First-principles data

Zn2ICl3 (Pmm2) / r2SCAN+rVV10 / in-plane effective electron mass m*e,∥ 0.36 mₑ / m*_DOS (electrons) 0.36 mₑ / Nc at 300 K 5.4e+18 cm⁻³ / E_CB2 − E_CB1 1.24 eV / effective mass of a hole (m*h) 0.78 mₑ / mh* (∥ layers) 0.52 mₑ
triclinic Er(IO3)3·2H2O (P-1) / r2SCAN+rVV10 / in-plane effective electron mass m*e,∥ 2.9 mₑ / m*_DOS (electrons) 4.9 mₑ / Nc at 300 K 2.8e+20 cm⁻³ / E_CB2 − E_CB1 0.22 eV / effective mass of a hole (m*h) 7.4 mₑ / mh* (∥ layers) 7.8 mₑ